solid Os(C10H14)(acac)2 (C10H14 has SMILES CC1=CCC2C=CCC1C2), molecular crystal, space group P21/c, 4 formula units per primitive cell, hypothetical packing copied from the Ru analogue
functional: rev-vdW-DF2
mean Os-O bond length: 2.090 Å
mean Os-C bond length: 2.177 Å
shortest intermolecular H-H contact: 2.02 Å
shortest intermolecular C-H contact: 2.63 Å
shortest intermolecular O-H contact: 2.48 Å